Calculated properties

1. half-Heusler TiPtGe (space group F-43m), lead incorporated on the germanium sublattice (PbGe), 1 out of 8: DFT (r2SCAN) lattice parameter a 5.992 Å, average distance from the dopant site to its 4 nearest neighbors 2.687 Å, volume change per atom 2.284 %
2. NbSe2I2 (space group C2/m), 2D sheet, thickness 1 layer: HSE06+D3 cleavage energy 0.2 J m-2
3. francium vanadium telluride FrVTe2 (space group C2/c): DFT-PBEsol total magnetic moment per atom 0.1 μB per atom
4. Cd2SeTe (space group P4/nmm), (1 0 0) surface, slab thickness = 6.2 Å: DFT-PBEsol vacuum work function 4.9 eV
5. VO2 (space group P-1), (100) surface, 4.6 Å film: DFT-PBEsol maximum atom-resolved spin moment 0.820 Bohr magnetons
6. La2Hf2O5Se2 (space group I4/mmm), (101) surface, 8.0 Å film: r²SCAN+rVV10 CBM depth below vacuum 2.1 eV
7. GeBi2Te4 (space group R-3m), sulfur incorporated on the tellurium sublattice (STe) (3-fold site), 1 out of 16: HSEsol computed largest eigenvalue gap in the neighborhood of the Fermi level 1.034 eV, computed HOMO-LUMO energy gap ΔEHL 1.034 eV; vs measured: undoped GeBi2Te4 (trigonal, R-3m): band gap 0.19 eV
8. Ag-Cu-Al compound AgCu2Al4 (space group I4mm), manganese incorporated on the copper sublattice (MnCu) (next to 8 Al and 4 Cu), 1 out of 10: r²SCAN+rVV10 substitution energy -0.1 eV